tetragonal CaPtCuSi2 [I-4m2, No. 119], (001) surface plane, terminated by a half-occupied layer of Ca over Si by DFT-r2SCAN -> mean in-plane tensile surface stress 0.1 N/m
tetragonal Y4SnTe3 [I4/mmm, No. 139], (100) surface plane, terminated by Y4SnTe3 over Y4SnTe3 by r²SCAN+rVV10 -> mean in-plane tensile surface stress 1.3 N/m
orthorhombic SrMnO(BO3) [Pnma, No. 62], (001) surface plane, terminated by B over 2 O by r²SCAN+U -> mean in-plane tensile surface stress 0.4 N/m
orthorhombic CsPbBr3 [Pnma], (101) surface, ending in Br over Cs by r²SCAN+rVV10 -> mean in-plane tensile surface stress 0.1 N/m
triclinic CrV3Se6 [P-1, No. 2], (30-2) surface plane, terminated by CrV3Se6 over CrV3Se6 by DFT-r2SCAN -> mean in-plane tensile surface stress -0.1 N/m
hexagonal MoN2 [P63/mmc, No. 194], (0001) surface plane, terminated by N over Mo by DFT-r2SCAN -> mean in-plane tensile surface stress -3.6 N/m
orthorhombic Sc5Rh2In4 [Pbam, No. 55], (100) surface plane, terminated by Sc over In by DFT-r2SCAN -> mean in-plane tensile surface stress 0.7 N/m
Cu2MnIn [Fm-3m], (111) surface, ending in half a plane of In over Cu by DFT-r2SCAN -> mean in-plane tensile surface stress 2.4 N/m
Heusler Pd2ZrAl, (110) surface plane, terminated by Pd2ZrAl over Pd2ZrAl by DFT-r2SCAN -> mean in-plane tensile surface stress 3.5 N/m
orthorhombic AgAu3Zn2 [Cmmm, No. 65], (100) surface plane, terminated by AgAu3Zn2 over AgAu3Zn2 by DFT-r2SCAN -> mean in-plane tensile surface stress 2.7 N/m
tetragonal Pd5GaAs [P4/mmm, No. 123], (001) surface plane, terminated by a half-occupied layer of As over 2 Pd by DFT-r2SCAN -> mean in-plane tensile surface stress 0.7 N/m
monoclinic Sc4Se3S2 [C2/m, No. 12], (31-2) surface plane, terminated by Sc4Se3S2 over Sc4Se3S2 by DFT-r2SCAN -> mean in-plane tensile surface stress 1.3 N/m
Pb9O4Br10 [P4/n], (110) surface, ending in half a plane of PbBr over Br by r²SCAN+rVV10 -> mean in-plane tensile surface stress 0.1 N/m
tetragonal SrMg9Al2 [I41/amd, No. 141], (110) surface plane, terminated by a half-occupied layer of SrMg over 2 Mg by DFT-r2SCAN -> mean in-plane tensile surface stress 0.7 N/m
monoclinic Sr2Ca(BO3)2 [C2/m, No. 12], (20-1) surface plane, terminated by O over B by DFT-r2SCAN -> mean in-plane tensile surface stress 1.4 N/m
Hf3P2 [Pnma], (001) surface, ending in half a plane of P over Hf by DFT-r2SCAN -> mean in-plane tensile surface stress 1.6 N/m
orthorhombic Fe3O4 [Imma, No. 74], (101) surface plane, terminated by a half-occupied layer of Fe over Fe and 4 O by DFT-r2SCAN -> mean in-plane tensile surface stress -2.3 N/m
TaFeP [Pnma], (001) surface, ending in Fe over P by DFT-r2SCAN -> mean in-plane tensile surface stress 2.8 N/m
cubic TbCu4In [F-43m, No. 216], (100) surface plane, terminated by a half-occupied layer of Tb over 2 Cu by DFT-r2SCAN -> mean in-plane tensile surface stress 1.4 N/m
orthorhombic Gd3Zn11 [Immm, No. 71], (100) surface plane, terminated by Gd3Zn11 over Gd3Zn11 by DFT-r2SCAN -> mean in-plane tensile surface stress 1.6 N/m
orthorhombic VIr2Al8 [Immm, No. 71], (100) surface plane, terminated by VIr2Al8 over VIr2Al8 by DFT-r2SCAN -> mean in-plane tensile surface stress 2.3 N/m
tetragonal NdMgSn [I4/mmm, No. 139], (001) surface plane, terminated by Nd over Sn by DFT-r2SCAN -> mean in-plane tensile surface stress 0.8 N/m
PuCoAl [Amm2], (010) surface, ending in Pu over Co by DFT-r2SCAN -> mean in-plane tensile surface stress 0.9 N/m
Y6PtSe2S3 [C2/m], (11-2) surface, ending in Y6PtSe2S3 over Y6PtSe2S3 by DFT-r2SCAN -> mean in-plane tensile surface stress 1.6 N/m
tetragonal YbRh2Ge2 [I4/mmm, No. 139], (001) surface plane, terminated by a half-occupied layer of Yb over Ge by DFT-r2SCAN -> mean in-plane tensile surface stress 0.4 N/m
orthorhombic Sr5Nb5O17 [Pnnm, No. 58], (100) surface plane, terminated by 3 O (out of 5 O) over 2 O (out of 5 O), O, Sr, Nb, Sr3Nb3O5, Nb, Sr, O and 5 O by DFT-r2SCAN -> mean in-plane tensile surface stress 3.0 N/m
orthorhombic LaIn2 [Imma, No. 74], (101) surface plane, terminated by 2 In over La by DFT-r2SCAN -> mean in-plane tensile surface stress 1.4 N/m
orthorhombic Y4CN [Imma, No. 74], (011) surface plane, terminated by a half-occupied layer of C over 3 Y by DFT-r2SCAN -> mean in-plane tensile surface stress 0.3 N/m
trigonal Pt2Al3 [P-3m1, No. 164], (01-11) surface plane, terminated by Al over Pt by DFT-r2SCAN -> mean in-plane tensile surface stress 0.7 N/m
monoclinic Pb6Se5 [C2/m, No. 12], (131) surface plane, terminated by Pb over Pb4Se5 by r²SCAN+rVV10 -> mean in-plane tensile surface stress -0.4 N/m
heideite (FeTi2S4), (001) surface plane, terminated by S over Ti by DFT-r2SCAN -> mean in-plane tensile surface stress 0.9 N/m
half-Heusler ScPtBi, (100) surface plane, terminated by a half-occupied layer of Pt over ScBi by DFT-r2SCAN -> mean in-plane tensile surface stress 0.6 N/m